compound; symmetry; theory; net magnetic moment [μB per atom]
monoclinic Pb3UO6; C2/c, No. 15; PBEsol; 0.00
monoclinic PbO; C2/c, No. 15; HSE06; 0.00